Computed values

amorphous In-Zn mixed oxide with a molar In-to-Zn ratio of 1:1, O atom (of those within 4 Å) whose 1s level changes most at an O vacancy holding one H (charge -1; with two electrons trapped on metals) by HSE06 on r²SCAN geometries (remark: such values missed their lab check; a learned potential made the glass; most sites may ionize in a larger cell; some sites aren't minima in HSE06; most sites are probably less stable than at charge +1) => mean abs(C_Q) of ¹⁷O bonded to 1 In and 3 Zn (4 sites) 2.97 MHz
amorphous Ga-Zn mixed oxide with a molar Ga-to-Zn ratio of 1:1, O atom (of those within 4 Å) whose 1s level changes most at an O vacancy holding one H (charge -1; with two electrons trapped on metals) by HSE06 on r²SCAN geometries (remark: such values missed their lab check; a learned potential made the glass; some sites may ionize in a larger cell; some sites aren't minima in HSE06; some sites include a lasting rearrangement of the glass) => average magnitude of C_Q = e²qQ/h for ¹⁷O across 27 sites 4.70 MHz, smallest absolute ¹⁷O NQCC (C_Q) of 27 oxygen sites 1.81 MHz, 27-site maximum of the magnitude of C_Q = eQV_zz/h for O-17 6.50 MHz, spread (1 s.d.) in the absolute value of the nuclear quadrupole coupling constant C_Q of ¹⁷O among 27 sites 1.33 MHz, mean abs(C_Q) of ¹⁷O bonded to 2 Ga and 1 Zn (11 sites) 5.41 MHz, mean abs(C_Q) of ¹⁷O bonded to 2 Ga and 2 Zn (3 sites) 2.97 MHz
amorphous Ga-Zn mixed oxide with a molar Ga-to-Zn ratio of 2:1, hydroxyl's O at interstitial H (charge -1; with two electrons trapped on metals) by LAK on r²SCAN geometries (remark: such values missed their lab check; a learned potential made the glass; some sites may ionize in a larger cell; some sites aren't minima in HSE06; most sites include a lasting rearrangement of the glass) => average magnitude of C_Q = e²qQ/h for ¹⁷O across 34 sites 5.97 MHz, smallest absolute ¹⁷O NQCC (C_Q) of 34 oxygen sites 3.19 MHz, 34-site maximum of the magnitude of C_Q = eQV_zz/h for O-17 7.82 MHz, spread (1 s.d.) in the absolute value of the nuclear quadrupole coupling constant C_Q of ¹⁷O among 34 sites 1.15 MHz, ¹⁷O quadrupole coupling constant magnitude C_Q averaged over the 9 sites where the ¹⁷O bonds to 2 Ga 6.56 MHz, mean abs(C_Q) of ¹⁷O bonded to 1 Ga and 1 Zn (7 sites) 6.65 MHz
glassy Ga₂O₃, O atom (of those within 4 Å) whose 1s level changes most at an O vacancy holding one H (charge -1; with two electrons trapped on metals) by HSE06 on r²SCAN geometries (remark: such values missed their lab check; a learned potential made the glass; some sites aren't minima in HSE06; some sites include a lasting rearrangement of the glass) => average magnitude of C_Q = e²qQ/h for ¹⁷O across 27 sites 5.25 MHz, smallest absolute ¹⁷O NQCC (C_Q) of 27 oxygen sites 2.86 MHz, 27-site maximum of the magnitude of C_Q = eQV_zz/h for O-17 7.52 MHz, spread (1 s.d.) in the absolute value of the nuclear quadrupole coupling constant C_Q of ¹⁷O among 27 sites 1.01 MHz, ¹⁷O quadrupole coupling constant magnitude C_Q averaged over the 4 sites where the ¹⁷O bonds to 2 Ga 5.27 MHz, ¹⁷O quadrupole coupling constant magnitude C_Q averaged over the 22 sites where the ¹⁷O bonds to 3 Ga 5.35 MHz
amorphous In-Ga mixed oxide with a molar In-to-Ga ratio of 2:1, O atom (of those within 4 Å) whose 1s level changes most at an O vacancy (charge 0) by r2SCAN (remark: such values missed their lab check; a learned potential made the glass; some sites may ionize in a larger cell; some sites aren't minima in HSE06; some sites include a lasting rearrangement of the glass) => average magnitude of C_Q = e²qQ/h for ¹⁷O across 29 sites 3.68 MHz, smallest absolute ¹⁷O NQCC (C_Q) of 29 oxygen sites 1.68 MHz, 29-site maximum of the magnitude of C_Q = eQV_zz/h for O-17 6.31 MHz, spread (1 s.d.) in the absolute value of the nuclear quadrupole coupling constant C_Q of ¹⁷O among 29 sites 1.15 MHz, mean abs(C_Q) of ¹⁷O bonded to 2 In and 1 Ga (4 sites) 4.99 MHz, mean abs(C_Q) of ¹⁷O bonded to 2 In and 2 Ga (6 sites) 3.56 MHz
amorphous In-Ga-Zn oxide (In:Ga:Zn = 2:3:1), O atom (of those within 4 Å) whose 1s level changes most at interstitial H (charge -1) by r2SCAN (remark: such values missed their lab check; a learned potential made the glass; some sites aren't minima in HSE06; some sites include a lasting rearrangement of the glass; most sites probably have a lower form) => average magnitude of C_Q = e²qQ/h for ¹⁷O across 32 sites 4.42 MHz, smallest absolute ¹⁷O NQCC (C_Q) of 32 oxygen sites 1.42 MHz, 32-site maximum of the magnitude of C_Q = eQV_zz/h for O-17 7.25 MHz, spread (1 s.d.) in the absolute value of the nuclear quadrupole coupling constant C_Q of ¹⁷O among 32 sites 1.28 MHz, mean abs(C_Q) of ¹⁷O bonded to 2 In and 1 Ga (4 sites) 4.19 MHz, mean abs(C_Q) of ¹⁷O bonded to 3 In and 1 Ga (3 sites) 2.97 MHz